Q: What does r²SCAN give for VZrN2 in P4/mmm, No. 123 (remark: doubtful)?
A: The total magnetic moment per atom is 0.51 μ_B/atom.

Task: estimate the GFN1-xTB (tight binding) result for GeSi4C5 in I-4 (on the lattice of SnSi4C5).
Answer: computed Eg^dir 2.486 eV

In the lab, Si3N4 (amorphous) at ambient pressure shows an electronic permittivity of 3.8.
Task: estimate the LDA result for willemite-II Si3N4 in I-43d (at 3 GPa).
Answer: ε∞ (isotropic average) 4.683

Q: What does r²SCAN+D3(BJ) give for PbZnCl6 in R-3, No. 148?
A: The average electron effective mass is 0.63 m₀.

Task: estimate the r²SCAN result for hexagonal Li3Sb.
Answer: average electron effective mass 0.29 m₀

Q: What does GGA-PBEsol give for ZrNbBa2O6 in P4/mmm, No. 123 (remark: without LO-TO splitting)?
A: The highest optical phonon frequency at Γ is 657 cm⁻¹.

Q: What does GGA-PBE give for PdCoRuSi6 in I4mm, No. 107?
A: The a is 3.836 angstrom, the unit-cell parameter c is 17.97 angstrom, the crystal density is 5.462 g/cm3 and the average nearest-neighbor distance ⟨dNN⟩ is 2.383 angstrom.

Task: estimate the CHGNet 0.3.0 (machine-learned potential) result for ZrMgO3 in I4/mcm, No. 140.
Answer: atomic volume 12.8 Å³/atom

Task: estimate the AM05 result for TaScO4 in I-4m2, No. 119 (in the YTaO4 lattice).
Answer: computed energy band gap 2.61 eV

Task: estimate the GGA-PBEsol result for RuZrSr2O6 in C2/m, No. 12 (uniaxial strain ∥ [100]: +1.5%, transverse dimensions constant).
Answer: electronic DOS in a window of about ±0.2 eV centered on the Fermi energy 0.262 states/eV per atom, degree of spin polarisation around EF -95.26 %, maximum site-projected spin moment 1.069 μB, total energy per atom referenced to zero strain 2.348 meV atom⁻¹ and stress along the uniaxial loading direction (positive for tension) 4.031 GPa

Task: estimate the LAK result for WN in P63/mmc (+2.25% uniaxial strain along [1-100]).
Answer: electronic DOS in a window of about ±0.2 eV centered on the Fermi energy 0.295 states/eV per atom

Task: estimate the GGA-PBEsol result for NbTiGe2Si2 in C2, No. 5 (under +1.5% shear between [010] and [100]).
Answer: electronic DOS in a window of about ±0.2 eV centered on the Fermi energy 0.280 states/eV per atom, total energy per atom referenced to zero strain 1.214 meV atom⁻¹ and shear stress 1.752 GPa